Computed values

Crystal, Space group, System, Method, Nearest-neighbor Na-O distance (charge state +1) [angstrom], Nearest-neighbor Na-O distance (charge state 0) [angstrom]
tetragonal zirconia (ZrO2), #137, Na_i center, HSE06, 2.17, 2.18